{"compound": "orthorhombic Pd2PtH2", "space_group": "Immm, No. 71", "method": "r2SCAN, intrinsic part, bands filled at 300 K", "r2SCAN SHC [ħ/e S/cm]": 824, "collinear spin Hall conductivity from r2SCAN with spins parallel to the spin current [ħ/e S/cm]": 112}
{"compound": "tetragonal LaAuSb2", "space_group": "P4/nmm, No. 129", "method": "r2SCAN, intrinsic part, bands filled at 300 K", "r2SCAN SHC [ħ/e S/cm]": -32, "collinear spin Hall conductivity from r2SCAN with spins parallel to the spin current [ħ/e S/cm]": 17}
{"compound": "tetragonal tantalum monoarsenide", "space_group": "I41md, No. 109", "method": "r2SCAN, intrinsic part, bands filled at 300 K", "r2SCAN SHC [ħ/e S/cm]": -372, "collinear spin Hall conductivity from r2SCAN with spins parallel to the spin current [ħ/e S/cm]": 126}